DFT results

Sc₅BiSiSe₃S₂ (No. 8) by r2SCAN+rVV10 (remark: doubtful: it includes the strain energy of another functional's geometry) -> formation energy -1.51 eV per atom
Cr2GaN (P63/mmc) by PBEsol -> formation energy -0.43 eV per atom
AuAlGeSe₄ (No. 82) by WC -> formation energy -0.38 eV per atom
PdCo₆ (No. 12) by PET-OMat-S (machine-learned potential) -> formation energy 0.05 eV per atom
Na₂YAsO₄ (No. 10) by r2SCAN -> formation energy -2.15 eV per atom
Ca₂TiRh₃ (No. 166) by LDA (remark: doubtful: it includes the strain energy of another functional's geometry) -> formation energy -0.55 eV per atom
Bi2SeTe2 (R3m) by LDA (remark: doubtful: it includes the strain energy of another functional's geometry) -> formation energy -0.26 eV per atom [measured: Bi2SeTe2 (R-3m): formation enthalpy = -112 kJ/mol]
FeAlSi₂ (No. 63) by LDA (remark: doubtful: it includes the strain energy of another functional's geometry) -> formation energy -0.46 eV per atom
Ba₂AlAgO₄ (No. 123) by SevenNet-0 (machine-learned potential) -> formation energy -2.28 eV per atom
CuIn4AlO8 (F-43m) by BEEF-vdW (remark: doubtful: it includes the strain energy of another functional's geometry) -> formation energy -1.57 eV per atom
La₃Fe₂O₇ (No. 139) by r2SCAN -> formation energy -2.84 eV per atom
Ti₅TaSiC₃ (No. 156) by revTPSS -> formation energy -0.59 eV per atom
Ca₆TaSO₇ (No. 216) by r2SCAN -> formation energy -2.92 eV per atom
CoAu₄Ni₂Cu (No. 99) by optB86b-vdW (remark: doubtful: it includes the strain energy of another functional's geometry) -> formation energy 0.10 eV per atom
HfMoNb (No. 129) by PET-OMAD-S (machine-learned potential) -> formation energy -0.06 eV per atom
InB₃P₄ (No. 156) by RPA@r2SCAN -> formation energy -0.18 eV per atom
PdNi₇ (No. 187) by r2SCAN -> formation energy 0.08 eV per atom
Ni₃AgCu₂Au₂ (No. 160) by HSE06 (remark: doubtful: it includes the strain energy of another functional's geometry) -> formation energy 0.18 eV per atom
Cr2In2C (P63/mmc) by PET-OMat-S (machine-learned potential) -> formation energy 0.03 eV per atom
Co2Au2InSb (P-6m2) by SevenNet-l3i5 (machine-learned potential) -> formation energy 0.18 eV per atom
Cu₂CdSiSe₂Te₂ (No. 5) by LAK (remark: doubtful: it includes the strain energy of another functional's geometry) -> formation energy -0.35 eV per atom
Mg₂TaO₃ (No. 12) by LAK (remark: doubtful: it includes the strain energy of another functional's geometry) -> formation energy -2.18 eV per atom
Mo₃S₂Se₂Te₂ (No. 156) by optB88-vdW (remark: doubtful: it includes the strain energy of another functional's geometry) -> formation energy -0.55 eV per atom
VMo2 (P21/m) by LDA (remark: doubtful: it includes the strain energy of another functional's geometry) -> formation energy -0.07 eV per atom